Simulation summary

| Compound | System | Theory | Remark | ¹¹⁵In NMR quadrupolar coupling parameter C_Q [MHz] |
|---|---|---|---|---|
| InGaZnO4 in a low-density amorphous state at 5.24 g/cm³ | In atom (bonded to 5 O; 3.42 Å from the defect) at interstitial H (charge +1; as a hydroxyl; nearest metals Zn at 2.5 Å, Zn at 2.6 Å, Ga at 3.3 Å, Zn at 3.4 Å and In at 3.4 Å) | LAK on r2SCAN geometries | such values missed their lab check, which had only other elements; a learned potential made the glass; includes a lasting rearrangement of the glass | 209 |